[SevenNet-l3i5 (machine-learned potential)] GeHf₂N₄ [P2₁/m, #11]: cell volume per atom = 14.9 A^3/atom